Within ωB97X-D3(BJ), gaseous PdCl2(tmeda)⁻ (doublet, anion of: dichloro(tetramethylethylenediamine)palladium) is found to have a Hirshfeld partial charge on palladium of 0.45 e, a partial charge per Cl atom (Hirshfeld) of -0.62 e, a Hirshfeld charge on the tetramethylethylenediamine ligand of -0.22 e, a Hirshfeld spin on Pd of 0.77, a Hirshfeld atomic spin population of each Cl of 0.06 and a Hirshfeld spin population on the tetramethylethylenediamine ligand of 0.11.